amorphous In-Ga-Zn oxide (In:Ga:Zn = 2:1:2), Zn atom (neighbours O at 1.91, 1.97 and 1.99 Å; H at 1.79 Å; nearest metal In at 2.94 Å; 1.79 Å from the defect) at an O vacancy holding two H (charge +1; as two H on metals; the missing O was bonded to 3 In and 1 Zn; nearest metals In at 2.0 Å, Zn at 2.1 Å, In at 2.3 Å, In at 2.5 Å and Zn at 3.6 Å) / LAK on r²SCAN geometries (remark: a learned potential made the glass; the structure isn't a minimum in HSE06; this form is never the stable one in HSE06) / net s spin on the atom (in its PAW sphere): 0.000 electrons / net p spin on the atom (in its PAW sphere): 0.005 electrons / net d spin on the atom (in its PAW sphere): 0.007 electrons
amorphous phase of In-Ga-Zn-O with 3:1:2 cation stoichiometry, O atom (neighbours Ga at 1.78 Å (which has 3 O), Zn at 2.00 Å (4 O), In at 2.11 Å (5 O); 2.96 Å from the defect) at an O vacancy (charge +1; the missing O was bonded to 1 In, 1 Ga and 2 Zn; nearest metals Ga at 1.9 Å, Zn at 2.0 Å, Zn at 2.4 Å, In at 2.6 Å and In at 3.4 Å) / DFT (r2SCAN) (remark: a learned potential made the glass; this form is never the stable one in HSE06) / net s spin on the atom (in its PAW sphere): 0.006 electrons / net p spin on the atom (in its PAW sphere): 0.079 electrons
amorphous In-Ga oxide (In:Ga = 1:5), Ga atom (neighbours O at 1.85, 1.86, 1.90 and 1.92 Å; H at 2.06 Å; nearest metal Ga at 3.00 Å; 2.06 Å from the defect) at an O vacancy holding two H (charge +1; as two H on metals; the missing O was bonded to 1 In and 3 Ga; nearest metals Ga at 2.1 Å, Ga at 2.3 Å, In at 2.3 Å, Ga at 2.9 Å and In at 3.6 Å) / HSE06 on r²SCAN geometries (remark: a learned potential made the glass; the structure isn't a minimum in HSE06; this form is never the stable one in HSE06) / net s spin on the atom (in its PAW sphere): -0.006 electrons / net p spin on the atom (in its PAW sphere): 0.004 electrons / net d spin on the atom (in its PAW sphere): 0.016 electrons
amorphous phase of In-Ga-Zn-O with 1:2:1 cation stoichiometry, O atom (neighbours Ga at 1.82 Å (which has 3 O), Zn at 1.88 Å (4 O), Zn at 2.06 Å (4 O); 3.15 Å from the defect) at an O vacancy (charge +1; the missing O was bonded to 1 In, 2 Ga and 1 Zn; nearest metals Ga at 1.9 Å, Zn at 2.0 Å, In at 2.3 Å, Ga at 2.5 Å and Ga at 3.1 Å) / HSE06 on r²SCAN geometries (remark: a learned potential made the glass; this form is never the stable one in HSE06) / net s spin on the atom (in its PAW sphere): 0.003 electrons / net p spin on the atom (in its PAW sphere): 0.060 electrons
amorphous InGaZnO4 of low density (5.53 g/cm³), H atom (neighbours Zn at 1.60 Å (which has 2 O), In at 2.01 Å (5 O); nearest O at 2.81 and 2.82 Å) at an O vacancy holding one H (charge 0; as H on metal; the missing O was bonded to 2 In, 1 Ga and 1 Zn; nearest metals Zn at 1.6 Å, In at 2.1 Å, In at 2.7 Å, Ga at 3.2 Å and Zn at 3.5 Å) / LAK on r²SCAN geometries (remark: a learned potential made the glass; this form is never the stable one in HSE06) / net s spin on the atom (in its PAW sphere): 0.050 electrons
amorphous phase of In-Ga-Zn-O with 1:1:2 cation stoichiometry, Zn atom (neighbours O at 1.83, 1.93 and 2.02 Å; nearest metal Zn at 2.65 Å; 6.43 Å from the defect) at an O vacancy holding one H (charge 0; as H on metal; the missing O was bonded to 1 In, 1 Ga and 2 Zn; nearest metals Zn at 1.9 Å, Ga at 2.0 Å, In at 2.1 Å, Zn at 2.3 Å and Zn at 3.4 Å) / DFT (r2SCAN) (remark: a learned potential made the glass; it may ionize in a larger cell; this form is never the stable one in HSE06) / net s spin on the atom (in its PAW sphere): 0.005 electrons / net p spin on the atom (in its PAW sphere): 0.007 electrons / net d spin on the atom (in its PAW sphere): 0.010 electrons
amorphous In-Zn mixed oxide with a molar In-to-Zn ratio of 1:3, O atom (neighbours Zn at 1.93 Å (which has 4 O), Zn at 1.95 Å (3 O), Zn at 1.95 Å (3 O), In at 2.22 Å (5 O); 2.48 Å from the defect) at an O vacancy (charge +1; the missing O was bonded to 1 In and 3 Zn; nearest metals Zn at 2.0 Å, Zn at 2.2 Å, In at 2.4 Å, Zn at 2.8 Å and Zn at 3.4 Å) / DFT (r2SCAN) (remark: a learned potential made the glass; it may ionize in a larger cell; this form is never the stable one in HSE06) / net s spin on the atom (in its PAW sphere): 0.008 electrons / net p spin on the atom (in its PAW sphere): 0.053 electrons
amorphous phase of In-Ga-Zn-O with 4:2:3 cation stoichiometry, In atom (neighbours O at 2.09, 2.12, 2.14, 2.21 and 2.42 Å; nearest metal In at 3.07 Å; 4.55 Å from the defect) at an O vacancy (charge +1; the missing O was bonded to 4 In; nearest metals In at 2.2 Å, In at 2.3 Å, In at 2.4 Å, In at 2.5 Å and In at 3.2 Å) / HSE06 on r²SCAN geometries (remark: a learned potential made the glass; it may ionize in a larger cell; this form is never the stable one in HSE06) / net s spin on the atom (in its PAW sphere): 0.012 electrons / net p spin on the atom (in its PAW sphere): 0.003 electrons / net d spin on the atom (in its PAW sphere): 0.000 electrons